{"formula": "MnFe2Pt2Pd5", "sg": "P4mm", "case": "-2.4% biaxial strain in the (001) plane", "xc": "PBEsol", "lattice constant a [Å]": 2.671, "lattice constant c [Å]": 19.30, "density [g/cm³]": 13.14, "mean distance to the nearest neighbour [Å]": 2.635, "shortest distance from Fe to its first shell of neighbours [Å]": 2.611, "longest distance from Fe to its first shell of neighbours [Å]": 2.671}
{"formula": "Pd₃Se₄", "sg": "C2/m, no. 12", "xc": "r2SCAN", "lattice constant a [Å]": 12.85, "lattice constant b [Å]": 3.836, "lattice constant c [Å]": 6.396, "density [g/cm³]": 7.644, "mean distance to the nearest neighbour [Å]": 2.548, "β of the conventional cell [°]": 118.9}
{"formula": "MgZnCo₄S₈", "sg": "F-43m, no. 216", "case": "under biaxial strain of -2% in the (111) plane", "xc": "HSE06", "lattice constant a [Å]": 9.577, "density [g/cm³]": 4.404, "mean distance to the nearest neighbour [Å]": 2.257, "shortest distance from S to its first shell of neighbours [Å]": 2.227, "longest distance from S to its first shell of neighbours [Å]": 2.364, "strain normal to the (111) plane [%]": 1.366}
{"formula": "Ge5Si3C6", "sg": "Cm", "case": "+2% biaxial strain in the (001) plane", "xc": "r2SCAN", "lattice constant a [Å]": 24.21, "lattice constant b [Å]": 3.313, "lattice constant c [Å]": 4.681, "density [g/cm³]": 4.685, "mean distance to the nearest neighbour [Å]": 1.849, "shortest distance from Ge to its first shell of neighbours [Å]": 1.988}
{"formula": "Fe₃CoNi₁₂", "sg": "P4/mmm, no. 123", "xc": "r2SCAN", "lattice constant a [Å]": 3.501, "lattice constant c [Å]": 14.10, "density [g/cm³]": 8.942, "mean distance to the nearest neighbour [Å]": 2.476}
{"formula": "AgH₂OCl", "sg": "Pmma, no. 51", "case": "under biaxial strain of +2% in the (001) plane", "xc": "r2SCAN", "lattice constant a [Å]": 6.299, "lattice constant b [Å]": 4.154, "lattice constant c [Å]": 5.353, "density [g/cm³]": 3.825, "mean distance to the nearest neighbour [Å]": 1.525, "shortest distance from Cl to its first shell of neighbours [Å]": 2.220}
{"formula": "CaSnTeO6", "sg": "P312", "case": "+3% uniaxial strain along [1-100]", "xc": "HSE06", "lattice constant a [Å]": 5.376, "lattice constant c [Å]": 5.005, "density [g/cm³]": 5.181, "mean distance to the nearest neighbour [Å]": 1.994, "shortest distance from Ca to its first shell of neighbours [Å]": 2.407, "longest distance from Ca to its first shell of neighbours [Å]": 2.453}
{"formula": "Sn₃Se₄Te₂", "sg": "Cm, no. 8", "case": "pressure: 4.5 GPa", "xc": "rev-vdW-DF2", "lattice constant a [Å]": 12.94, "lattice constant b [Å]": 3.933, "lattice constant c [Å]": 8.956, "density [g/cm³]": 6.816, "mean distance to the nearest neighbour [Å]": 2.794, "mean distance from the Sn site to its 6 nearest neighbours [Å]": 2.831}
{"formula": "SrMnZnP", "sg": "P4/nmm, no. 129", "xc": "r2SCAN", "lattice constant a [Å]": 3.731, "lattice constant c [Å]": 11.76, "density [g/cm³]": 4.847, "mean distance to the nearest neighbour [Å]": 2.586}
{"formula": "Ti₃Mo₄", "sg": "I4/mmm, no. 139", "case": "under biaxial strain of -0.8% in the (001) plane", "xc": "r2SCAN", "lattice constant a [Å]": 3.116, "lattice constant c [Å]": 22.82, "density [g/cm³]": 7.905, "mean distance to the nearest neighbour [Å]": 2.694, "shortest distance from Ti to its first shell of neighbours [Å]": 2.722, "longest distance from Ti to its first shell of neighbours [Å]": 3.480}
{"formula": "WMo", "sg": "Cmme, no. 67", "xc": "r2SCAN", "lattice constant a [Å]": 3.162, "lattice constant b [Å]": 4.485, "lattice constant c [Å]": 8.932, "density [g/cm³]": 14.67, "mean distance to the nearest neighbour [Å]": 2.733}
{"formula": "Pb₄Zn₂Se₃Te₃", "sg": "C2/m, no. 12", "case": "pressure: 3 GPa", "xc": "r2SCAN", "lattice constant a [Å]": 18.41, "lattice constant b [Å]": 4.195, "lattice constant c [Å]": 8.638, "density [g/cm³]": 8.043, "mean distance to the nearest neighbour [Å]": 2.875, "shortest distance from Pb to its first shell of neighbours [Å]": 2.967}